Simulation summary

Task: estimate the DFT (PBEsol) result for a carbon-for-nitrogen substitution (site 4 of 5) in Ga₅AlN₅P [Cm] (6.67% C).
Answer: density of states within about 0.4 eV of the Fermi energy 0.027 states/eV per atom

Task: estimate the DFT (r2SCAN) result for an arsenic-for-oxygen substitution (2-fold site) in Ba₅V₅O₁₄ [P3̄m1] (1 in 14) (remark: doubtful: the run may have ended in a false, metastable or unconverged electronic or spin state).
Answer: density of states within about 0.4 eV of the Fermi energy 0.228 states/eV per atom and spin polarization near the Fermi level 97.58 %

Q: What does MS0 give for MgIrNiGa [F-43m]?
A: The density of states within about 0.4 eV of the Fermi energy is 0.401 states/eV per atom.

Task: estimate the r2SCAN+SOC result for Y₂AuCu₄Ga₃ [P4̄m2].
Answer: density of states within about 0.4 eV of the Fermi energy 0.491 states/eV per atom

Q: What does BLYP give for BaLa₂Se₃ [P3̄m1]?
A: The density of states within about 0.4 eV of the Fermi energy is 0.556 states/eV per atom.

Q: What does DFT (PBEsol) give for a neutral barium monovacancy in Ba₂ScHfO₆ [Fm3̄m] (30-atom cell)?
A: The density of states within about 0.4 eV of the Fermi energy is 0.880 states/eV per atom.

Q: What does hybrid DFT (HSE06) give for neutral silicon on the tungsten site (15-fold site) in W₉NiSi₆ [C2] (32-atom cell)?
A: The density of states within about 0.4 eV of the Fermi energy is 0.348 states/eV per atom.

Task: estimate the DFT (PBEsol) result for AgAl₅ [P3̄m1].
Answer: density of states within about 0.4 eV of the Fermi energy 0.382 states/eV per atom

Task: estimate the DFT (PBEsol) result for P substituting for N in Ti2ZnN [P63/mmc] (1 in 8).
Answer: density of states within about 0.4 eV of the Fermi energy 0.572 states/eV per atom

Task: estimate the r2SCAN+rVV10 result for Zr4PtCu [P4/mmm].
Answer: density of states within about 0.4 eV of the Fermi energy 0.666 states/eV per atom

Task: estimate the hybrid DFT (HSE06) result for a platinum-for-iron substitution (15-fold site) in xifengite (Fe₅Si₃) (1 in 20).
Answer: density of states within about 0.4 eV of the Fermi energy 0.241 states/eV per atom, spin polarization near the Fermi level -22.33 %, total magnetization of the cell 42.18 μB and maximum atom-resolved spin moment 2.791 μB

Task: estimate the TASK result for Zr₅Si₂As [Fmmm].
Answer: density of states within about 0.4 eV of the Fermi energy 0.720 states/eV per atom

Task: estimate the DFT (PBEsol) result for MgLaCuZn [F4̄3m].
Answer: density of states within about 0.4 eV of the Fermi energy 0.539 states/eV per atom

Q: What does DFT (r2SCAN) give for a hafnium-for-zirconium substitution in ScZrRuFe [F4̄3m] (1 in 8) (remark: doubtful)?
A: The density of states within about 0.4 eV of the Fermi energy is 0.802 states/eV per atom.

Q: What does DFT (PBEsol) give for Hf4C2AsS [P-6m2]?
A: The density of states within about 0.4 eV of the Fermi energy is 0.352 states/eV per atom.

Task: estimate the DFT (r2SCAN) result for a neutral selenium monovacancy in CuMnSeTe [Cm] (32-atom cell).
Answer: density of states within about 0.4 eV of the Fermi energy 0.500 states/eV per atom, spin polarization near the Fermi level 1.32 %, total magnetization of the cell 0.515 μB and maximum atom-resolved spin moment 4.317 μB